Calculated properties

Q: What does DFT-r2SCAN give for MoTaHfC₃ [#15] (remark: doubtful: it includes the strain energy of another functional's geometry)?
A: The ΔE vs. Imm2 order is 0.377 meV atom⁻¹.

Q: What does DFT-HSE06 give for PbCd2S3 [Cc] (P1 order) (remark: doubtful: it includes the strain energy of another functional's geometry)?
A: The ΔE vs. Imm2 order is -1.958 meV atom⁻¹.

Task: estimate the DFT-r2SCAN result for Cd₃SSe₂ [#9] (remark: doubtful: it includes the strain energy of another functional's geometry).
Answer: ΔE vs. Imm2 order -0.364 meV atom⁻¹

Q: What does DFT (LDA) give for SnGe₂C₃ [#8] (remark: doubtful: it includes the strain energy of another functional's geometry)?
A: The ΔE vs. Imm2 order is 17.82 meV atom⁻¹.

Task: estimate the DFT (LDA) result for GaIn₂N₃ [#8] (remark: doubtful: it includes the strain energy of another functional's geometry).
Answer: ΔE vs. Imm2 order 12.00 meV atom⁻¹

Task: estimate the DFT-HSE06 result for SnSr₆GeO₂ [#51] (Pmma chemical order, 67% hetero-pairs) (remark: doubtful: it includes the strain energy of another functional's geometry).
Answer: ΔE vs. Imm2 order 2.449 meV atom⁻¹

Q: What does DFT-PBEsol give for TaNbSb2 [P1] (Cm order)?
A: The ΔE vs. Imm2 order is 0.268 meV atom⁻¹.

Q: What does PET-MAD-S 1.6 (machine-learned potential) give for ZrTaNbN3 [C2/c] (remark: doubtful: the cells may differ in a second way, such as a distortion that only some of them made, so their differences needn't come from the stated change)?
A: The ΔE vs. Imm2 order is -17.55 meV atom⁻¹.

Q: What does MACE-MPA-0 (machine-learned potential) give for Al₂GaSb₃ [#9]?
A: The ΔE vs. Imm2 order is -0.051 meV atom⁻¹.

Q: What does DFT-PBEsol give for SnZrPb₂O₆ [#25]?
A: The ΔE vs. Imm2 order is 8.136 meV atom⁻¹.

Q: What does PBE+D3(BJ) give for Ga2AlAs3 [Cm] (remark: doubtful: it includes the strain energy of another functional's geometry)?
A: The ΔE vs. Imm2 order is -0.292 meV atom⁻¹.

Q: What does MACE-MPA-0 (machine-learned potential) give for In2AlAs3 [Cc]?
A: The ΔE vs. Imm2 order is -1.708 meV atom⁻¹.

Task: estimate the PBEsol+D3(BJ) result for Zn₂MgS₃ [#8] (Cm ordering) (remark: doubtful: it includes the strain energy of another functional's geometry).
Answer: ΔE vs. Imm2 order 4.077 meV atom⁻¹

Q: What does r2SCAN+rVV10+SOC give for GaInScN₃ [#12] (remark: doubtful: it includes the strain energy of another functional's geometry)?
A: The ΔE vs. Imm2 order is -8.265 meV atom⁻¹.

Q: What does DFT-PBE give for AlGa₂N₃ [#9]?
A: The ΔE vs. Imm2 order is -0.296 meV atom⁻¹.

Task: estimate the rSCAN result for AlGa₂Sb₃ [#8] (remark: doubtful: it includes the strain energy of another functional's geometry).
Answer: ΔE vs. Imm2 order -0.192 meV atom⁻¹

Task: estimate the DFT-PBEsol result for Ga₃PAs₂ [#8] (Cm ordering).
Answer: ΔE vs. Imm2 order 2.091 meV atom⁻¹

Task: estimate the MS2 result for W₂VTiN₂ [#21] (remark: doubtful: it includes the strain energy of another functional's geometry).
Answer: ΔE vs. Imm2 order -4.545 meV atom⁻¹

Q: What does DFT-PBEsol give for GeSc₂Se₂Te₂ [#5]?
A: The ΔE vs. Imm2 order is 2.401 meV atom⁻¹.

Task: estimate the PET-MAD-S 1.6 (machine-learned potential) result for Zn₂CdSe₃ [#8] (Cm ordering).
Answer: ΔE vs. Imm2 order 9.532 meV atom⁻¹

Q: What does PW91 give for AlScYN₃ [#12] (remark: doubtful: it includes the strain energy of another functional's geometry)?
A: The ΔE vs. Imm2 order is -1.491 meV atom⁻¹.

Q: What does DFT (LDA) give for Sn₂SiGeO₈ [#71] (remark: doubtful: it includes the strain energy of another functional's geometry)?
A: The ΔE vs. Imm2 order is 3.815 meV atom⁻¹.

Q: What does DFT-PBE give for Sn₃SSeTe [#5] (C2 chemical order, 71% hetero-pairs)?
A: The ΔE vs. Imm2 order is -3.498 meV atom⁻¹.

Task: estimate the rSCAN result for Al₂ScGaO₆ [#51] (Pmma chemical order, 67% hetero-pairs) (remark: doubtful: it includes the strain energy of another functional's geometry).
Answer: ΔE vs. Imm2 order 14.64 meV atom⁻¹

Task: estimate the MS2 result for AlGa₂In₂P₅ [#5] (C2 ordering) (remark: doubtful: it includes the strain energy of another functional's geometry).
Answer: ΔE vs. Imm2 order -0.784 meV atom⁻¹